We ran RPBE on an individual Ni atom on an uncovered RuO₂(110) substrate (remark: the same calculation in r2SCAN+rVV10 missed its lab check on barriers; the slab's magnetism may be an artefact) and found that its ΔE_hop, easy direction is 0.373 eV and its Ed (hopping, second easiest direction) is 1.304 eV.
When a shorted capacitor of wurtzite Al0.67Sc0.33N (0001) between Ru(0001) electrodes (8 cation planes thick, ordered alloy with zigzag chains of the rarer cation, hcp Ru strained to fit the film, abrupt single-domain model, with 2/3 N added for each outermost cation at its top interface, polarized toward the top interface) is calculated with PBEsol on r2SCAN+rVV10 geometries (remark: not checked against measurements; includes any change in the interface's reconstruction), the ΔE(stoichiometric → N-rich interface), with N taken from N₂ at 0 K, uncorrected is -1.14 eV per N added.
When [GeCl₂(OH)]⁻(aq) (trigonal pyramidal, singlet) is calculated with ωB97M-V/SMD//B3LYP-D4 with no outer waters, the net atomic charge of germanium from intrinsic atomic orbitals is 0.61 e, the average Cl ligand charge (IAO) is -0.54 e, the IAO partial charge of the OH ligand is -0.53 e and the q_IAO(most positive H) is 0.381 e.
When one impact of a neutral 15 eV Ar atom on O-covered W(110) (14.2 O nm⁻², added to the bare surface) (incident along the normal, aimed at a point 0.1 Å from the highest atom, which is O, on a line that passes 0.11 Å from O 1.2 Å above the top and 1.60 Å from W at the top, slab at 0 K, depths below the host's highest atom, negative above it) is calculated with r2SCAN molecular dynamics (remark: one trajectory, not a mean), the depth of the projectile at t = 1.3 fs is -4.53 Å, the depth of the projectile at t = 8.9 fs is -3.88 Å, the depth of the projectile at t = 16.6 fs is -3.24 Å, the depth of the projectile at t = 26.3 fs is -2.57 Å, the depth of the projectile at t = 28.1 fs is -2.48 Å and the depth of the projectile at t = 67.9 fs is -2.17 Å.
When initially bare Si(111), with adatoms and rest atoms (2×2), after adsorbing 3.9 HBr per nm² (1.53 nm² cell) is calculated with r2SCAN+rVV10 (remark: a rebuilt layer, which a real surface needn't reach), the mean net atomic charge (Bader) before modification, surface Si that gains 1 added Br neighbors is 0.02 e, the mean atoms-in-molecules (AIM) Bader charge after the modification for surface Si having 1 added Br in its coordination shell is 0.52 e, the mean d(Si–Si) of intact back bonds, pre-modification, surface Si receiving 1 added Br is 2.394 Å and the mean bond distance from surface Si carrying 1 added Br to its back-bonded Si neighbors, intact bonds, after modification is 2.357 Å.
We ran HSE on substitutional P on the O site in monoclinic Ga₂O₃ (on the O site with 3 Ga neighbours at a mean 1.91 Å, net spin 0 μB at charge +1 and 1 μB at charge 0, in a metastable form at charge +1) (remark: one charge is never the lowest (negative U)) and found that its transition level ε(0/+1) measured from the VBM is 3.14 eV and its transition level ε(0/+1) measured down from the CBM is 1.07 eV.
We ran RPBE ΔSCF on r2SCAN+rVV10 geometries on a C atom (in C2H5S; bonded to 2 H, C and S) of reacted EtSH (split into C2H5S (on Ni) and H (on Ni)) on bare Ni(111) slab (coverage 1.20 per nm²) (remark: its lab check passed, but had no case like this; other products may be lower) and found that its BE(C 1s) relative to the Fermi edge with single-line experimental calibration is 284.86 eV.
When zinc-doped Hf₀.₅Zr₀.₅O₂ in the polar Pca2_1 phase, Zn on 3.12% of cation sites with compensating V_O on 1.56% of O sites ((001) film at +2% biaxial strain, one quasi-random Zr16Hf15ZnO63 cell, uniform polarization reversal with oxygen crossing the cation planes, through Pbcm) is calculated with r²SCAN (remark: the same calculation in r2SCAN+rVV10 missed its lab check; real films switch at far lower fields), the intrinsic Ec from the steepest slope of the path (forward) is 15.9 MV/cm and the intrinsic coercive field from the maximum slope of the switching path, backward is 15.9 MV/cm.
When an F atom (bonded to Ta) of intact adsorbed TaF5 on α-cristobalite SiO₂(101) with OSiMe3 and OH coverages of 2.4 and 2.4 nm⁻² (coverage 0.61 per nm²) is calculated with r2SCAN ΔSCF on r2SCAN+rVV10 geometries (remark: not checked against measurements; one of several forms of this termination), the ΔBE F 1s vs. gaseous TaF₅ reference averaged over 5 F atoms bonded to Ta is -1.58 eV, the initial-state part of the F 1s BE shift, referenced to F bonded to Ta in gaseous TaF₅, mean over 5 such atoms is -0.62 eV and the final-state component of the F 1s core-level shift (CLS) vs. F bonded to Ta in gas-phase TaF₅, mean of 5 such atoms is -0.96 eV.
When monolayer GaS on a polar monolayer of α-In2Se3 (2×2 on √3×√3 cells, rotated by 30°, the polar layer strained to fit, as the polar layer's dipole switches from away from GaS to toward it) is calculated with rev-vdW-DF2 (remark: not checked against measurements; sensitive to the choice of valence shells), the area-normalised change in total energy is 0.65 meV/Å².
We ran r2SCAN ΔSCF on r2SCAN+rVV10 geometries on a Si atom (in C8H21N2Si; bonded to H and 2 N, and to O of the surface) of reacted SiH2(NEt2)2 (split into C8H21N2Si (on O) and H (on Mo)) on p(2×1)-O/Mo(110) (0.5 ML, threefold hollow) (coverage 0.55 per nm²) (remark: its lab check passed, but had no case like this; other products may be lower) and found that its BE(Si 2p3/2) relative to the Fermi edge with single-line experimental calibration is 101.24 eV.
We ran LAK on r2SCAN geometries on an O atom (bonded to 2 Ga and 1 Zn at 1.85 to 2.03 Å) in amorphous Ga-Zn-O with Ga:Zn = 1:1 (defect-free, quenched sample 4) (remark: such values missed their lab check; a learned potential made the glass) and found that its C_Q(¹⁷O) is 3.16 MHz.
When a single interstitial Ni atom in a-Y₂Si₂O₇ (charge +2, mean over cells' lowest sites) is calculated with r²SCAN (remark: a learned potential made the glass), the QB(Ni) is 1.26 e and the net spin moment is 2 μB.
We ran r2SCAN+rVV10//rev-vdW-DF2 on the reaction Cu(acac)2* → Cu(CH3C(O)CHC(CH2)O)(acac)* + H* on Al-terminated θ-CuAl2(001) precovered with 16.4 H per nm² (1.83 nm² cell, acac: acetylacetonate) (remark: the same calculation in rev-vdW-DF2 missed its lab check on clean surfaces' barriers; the barrier may be too high, as the path starts above the reactants' lowest state; the surface itself rearranges; the layer rearranges into a higher form than its reference, and a lower one may exist; may include a further rebuilding of the surface; the clean surface was searched harder than the layer; it binds differently on the clean surface) and found that its transition-state energy relative to that on the clean surface, both referenced to the gas phase is 0.99 eV.
When a Mo atom (in ClMoO2; bonded to 2 O and Cl, and to Ag of the surface) of the adsorbed product of the step MoO2Cl2 → MoO2Cl* + Cl* on bare Ag(111) slab (coverage 0.87 per nm²) is calculated with r2SCAN+rVV10 (remark: the product may have lower forms), the d(Mo–O) is 1.71 Å, the d(Mo–Cl) is 2.25 Å, the distance from adsorbate Mo to the bonded surface Ag atom is 2.74 Å and the height above the topmost non-hydrogen atom of the adsorbate-free surface is 2.4 Å.
We ran PBEsol on HSE06 geometries on the complex formed by a N monovacancy and substitutional Sc on the Al site in wurtzite AlN (#186) (charge 0, spin 1/2, about Cs symmetry, nucleus: Al with 3 N at 1.89 to 1.92 Å, 2.99 Å from the atom with the most spin, mean of 2 alike) (remark: the sign means little, as η is near 1) and found that its ²⁷Al nuclear quadrupole coupling constant (NQCC) is -5.07 MHz.
We ran r2SCAN on r2SCAN+rVV10 geometries on a C atom (bonded to 3 H and Si; one of 2 alike) of intact adsorbed SiMe2(NMe2)2 on bare InP(110) (coverage 0.68 per nm²) and found that its ground-state partial charge on C from Bader analysis is -0.72 e, its Bader charge on C in the core-hole state, including the charge of the hole is -1.41 e, its adsorbate Bader electron gain in the core-hole state (overstates charge transfer) is 0.13 and its difference between the highest and lowest initial-state C 1s shifts of like atoms is 0.14 eV.
When antipolar orthorhombic (Pbca) Hf0.5Zr0.5O2 with Se on 6.25% of the anion sites (stress-free, one quasi-random Hf16Zr16O60Se4 cell) is calculated with HSE06 on r2SCAN+rVV10 geometries (remark: not checked against measurements; the antipolar phase is strongly distorted), the theoretical energy band gap (counting any defect levels) is 2.5 eV.
When the decomposition of adsorbed HCHO to adsorbed HCO and adsorbed H on silicon-terminated HfSi(210) (indexed with b < c < a) is calculated with harmonic transition-state theory on rev-vdW-DF2 (remark: this method missed its lab check on barriers), the log10 k_fwd (s⁻¹) at 200 °C is 6.5, the log10 k_fwd (s⁻¹) at 300 °C is 7.7, the log10 k_fwd (s⁻¹) at 400 °C is 8.6, the log10 of the reverse rate coefficient in s⁻¹ per surface site at 300 °C, for unit coverages of the reacting species is 8.4 and the common logarithm of the reaction probability per molecule striking the surface from the gas at 300 °C is 0.0.
When CH₂CH* + O* -> CH₂C* + OH* on Rh (100) is calculated with optB88-vdW//rev-vdW-DF2 (remark: not checked against measurements), the reaction energy with each species adsorbed separately is -0.38 eV.
When the step in which adsorbed AlH₃Cl and adsorbed RuCl₃ react to give adsorbed RuHCl₃ and adsorbed AlH₂Cl on Al/Ru-terminated RuAl(110) is calculated with RPBE//rev-vdW-DF2 (remark: the path may rise further; only an estimate, as no saddle converged), the ETS − EIS, with the reactants adsorbed separately as the initial state is 0.25 eV.
We ran harmonic transition-state theory on rev-vdW-DF2 on the reaction Ni(tmeda)Cl2* → NiCl2* + tmeda* on Al/Ni-terminated NiAl(110) precovered with 7.3 CH3 per nm² (1.64 nm² cell, tmeda: tetramethylethylenediamine) (remark: this method missed its lab check on clean surfaces' barriers; any barrier to entering the layer is left out; DFT didn't follow the whole path; may be too fast, as any rise to the separated fragments isn't counted) and found that its log₁₀ of the reaction probability per gas-surface collision at 300 °C, without blocking by the layer is -1.3.
We ran HSE on the complex formed by an interstitial H atom and substitutional Sr on the Zr site in monoclinic ZrO₂ (in its lowest form at each charge) (remark: not checked against measurements) and found that its ΔE^f (q = -1, EF = Ev, hydrostatic, ΔV/V0 = -1.5%) is 310 meV, its ΔE^f (q = -1, EF = Ev, hydrostatic, ΔV/V0 = +1.5%) is -305 meV, its formation enthalpy change of the defect in charge state -1 with -2% equibiaxial strain in the (001) plane, Fermi energy at the valence-band edge is 569 meV, its formation enthalpy change of the defect in charge state -1 with +2% equibiaxial strain in the (001) plane, Fermi energy at the valence-band edge is -605 meV, its formation energy change ΔE_form at the VBM for defect charge -1 (uniaxial stress ∥ [100], -1% strain) is 149 meV and its formation energy change ΔE_form at the VBM for defect charge -1 (uniaxial stress ∥ [100], +1% strain) is -158 meV.
When a substitutional Pt impurity in diamond (C) (charge -1, 3 unpaired electrons) is calculated with PBEsol (partly with r2SCAN force constants) + T-matrix (remark: not checked against measurements; leaves out scattering by the defect's spin or reorientation; from a small supercell, whose images affect the defect strongly), the frequency of the lowest phonon-scattering resonance, sharp or broad, determined from scattering phase shifts is 4.5 THz.
We ran HISS on an interstitial O atom near the interface of a HfO₂ layer on Si(001) (0.7 Å into the Si from interface 1, the upper (001) face of Si against HfO2, bonded to 2 Hf + 1 Si at charge 0, bonded to 3 Hf at charge -2) (remark: one site in one model; one charge is only metastable; includes a wider rearrangement of the stack; its rebonding leaves an atom further out short of a bond; the defect moves or rebonds away from this site; not converged with the cell's size; its depth differs with its charge; the same calculation in HSE06 missed its lab check) and found that its thermodynamic transition level ε(0/-1) relative to the Si valence band maximum is 3.03 eV.
We ran HSE06 on r2SCAN geometries on a Zn atom (bonded to 4 O; 2.81 Å from the defect) at interstitial H (charge -1; as H on metal; nearest metals Zn at 1.5 Å, Zn at 2.0 Å, Zn at 2.7 Å, Zn at 2.8 Å and Zn at 3.0 Å) in amorphous Ga-Zn-O with Ga:Zn = 1:5 (remark: such values missed their lab check; a learned potential made the glass; usually not the lowest form at this charge) and found that its ⁶⁷Zn NQCC (C_Q) is -7.7 MHz.
When the reaction Ni(dmap)2* → Ni(CH3N(CH3)CHCH(CH3)O)(dmap)* + H* on Ni/Si-terminated NiSi(111) precovered with 2.6 H per nm² (1.54 nm² cell, dmap: 1-dimethylamino-2-propoxide) is calculated with r2SCAN+rVV10//rev-vdW-DF2 (remark: the same calculation in rev-vdW-DF2 missed its lab check on clean surfaces' barriers; further bonds break past the saddle), the forward activation barrier from the adsorbed reactant is 2.21 eV and the apparent activation barrier, referenced to the gas-phase reactant is -2.07 eV.
When an O atom (bonded to 1 In, 1 Ga and 2 Zn; 3.01 Å from the defect) at an O vacancy with one H 4.0 Å away (charge -1; as H on metal; the missing O was bonded to 2 In and 2 Zn; the metals nearest to the vacant site are In at 1.3 Å, In at 1.7 Å, In at 2.8 Å, Zn at 3.8 Å and Ga at 3.8 Å) in amorphous In-Ga-Zn oxide (In:Ga:Zn = 3:1:2) is calculated with r²SCAN (remark: such values missed their lab check; a learned potential made the glass; metals trap two of the electrons, and in HSE06 such forms are almost never as stable as charge +1), the C_Q(¹⁷O) is -2.72 MHz and the quadrupolar asymmetry is 0.45.
When an ordered monolayer of the thiol C12H26S (R-SH → RS* + ½ H2, R = dodecyl) on adsorbate-free Re(0001) surface (4.36 molecules per nm², 2 per cell) is calculated with rev-vdW-DF2 (remark: this kind of calculation missed its lab check; such changes were mostly too negative), the work function shift ΔΦ on coating is -1.66 eV.
When the complex formed by an interstitial H atom and substitutional C on the O site in alpha-Al₂O₃ (net spin 1 μB at charge +2 and 0 μB at charge +1, in a metastable form at charge +2) is calculated with HISS (remark: one charge is never the lowest (negative U)), the configuration coordinate displacement ΔQ for the +2/+1 transition is 1.86 amu^½ Å and the max. atomic displacement, +2/+1 is 0.47 Å.
When Be on Ga's site next to a vacancy of Ga in wurtzite GaN (P63mc) (net spin 2 μB at charge 0 and 3 μB at charge -1) is calculated with DD-r2SCAN (remark: the same atoms are lower as another defect; may be a broken-symmetry spin state; the spin is unsure; the carrier's state changes on the way, so the curve is extrapolated; the carrier changes its orbital on the way; such barriers missed their lab check, and real ones can be far lower), the Marcus-theory energy barrier to electron capture, initial charge 0 is 1.42 eV.
When an O atom (neighbours Zn at 1.93 Å (which has 5 O), Zn at 2.02 Å (4 O), Zn at 2.09 Å (5 O), In at 2.17 Å (6 O)) in amorphous oxide with a metal composition of In:Ga:Zn = 2:1:3 (defect-free, quenched sample 4, 1 eV broadening, energy scale calibrated to ZnO's measured peak) is calculated with r2SCAN with a full core hole (remark: such values missed their lab check; a learned potential made the glass), the O K-edge absorption onset at a cross section of 0.25 Mb is 532.11 eV, the O K-edge XAS centroid (528–548 eV) is 538.24 eV, the energy of the 1st of 2 peaks in the oxygen K-edge X-ray absorption spectrum is 537.7 eV and the hν at the 2nd of 2 O K-edge absorption maxima is 543.4 eV.